DFT results

formula, space group, theory, ⟨ω_p⟩ [eV]
Ti5Al2Sn, I4/mmm, "r2SCAN, from the Fermi surface", 2.65